First-principles data

[HSE03] Ba4AsBr5 in Immm, no. 71, (100) slab, 9.7 Å film: calculated minimum direct energy gap = 1.530 eV
[hybrid DFT (HSE06)] AlGa4CuO8 in F-43m, no. 216, neutral V_O (next to 1 Cu and 3 Ga), 28-atom cell, from the pure elements (remark: doubtful: it includes the strain energy of another functional's geometry): formation enthalpy = 3.81 eV